* KCuThTeS<sub>2</sub> (Cmcm, no. 63): r2SCAN crystal density 4.91 g/cm3, signed distance to the hull of all other phases (positive above) 9 meV/atom, cohesion energy 4.66 eV per atom
* Tl2PbHfSe4 (C2/c): r2SCAN+rVV10 crystal density 8.24 g/cm3, signed distance to the hull of all other phases (positive above) -11 meV/atom, cohesion energy 4.11 eV per atom